Simulation summary

crystal & space group & system & method & remark & result \\
\hline
hexagonal ruthenium metal & P63/mmc & under a constant hydrostatic pressure of 4 GPa, in tension along [2-1-10], other stresses relaxed, stress and strain counted from the hydrostatic state & GGA-PBEsol & not checked against measurements & ideal tensile strength (first peak of the true stress) 33.6 GPa; engineering tensile strain at the peak stress 12.5 % \\
wurtzite AlN with Si on 4.17% of the cation sites and C on 4.17% of the anion sites & - & stress-free, one quasi-random Al46Si2C2N46 cell & GGA-PBEsol & the same calculation in r2SCAN+rVV10 missed its lab check & electromechanical coupling kt² 7.5 % \\